DFT results

We ran LAK on r2SCAN geometries on an O atom (bonded to 1 In and 3 Zn; 2.96 Å from the defect) at an O vacancy (charge 0; the missing O was bonded to 1 In, 1 Ga and 2 Zn; nearest metals Zn at 1.8 Å, Ga at 1.9 Å, In at 2.0 Å, Zn at 2.5 Å and Zn at 3.7 Å) in amorphous InGaZnO4 (cooled at 270 K/ps) (remark: such values missed their lab check; a learned potential made the glass; the sign means little, as η is near 1) and found that its quadrupole coupling C_Q of ¹⁷O is -1.15 MHz.